{"compound": "Sb₂N₂TeSe", "space_group": "P1̄", "method": "rVV10", "remark": "doubtful: the cell and its end members may not have kept one structure", "mixing energy relative to SbNTe and SbNSe in the P21/c structure [meV per atom]": 1.625}
{"compound": "OsTlCl₆", "space_group": "R3̄m", "method": "HSE06", "volume per atom [Å3/atom]": 30.3}
{"compound": "KHI2", "space_group": "R-3m", "method": "WC", "hole effective mass (harmonic mean over directions) [mₑ]": 1.103}
{"compound": "Ta2HfMoP4", "space_group": "Pmm2", "method": "HSE06", "N(E) within ~0.2 eV of EF [states/eV per atom]": 0.152}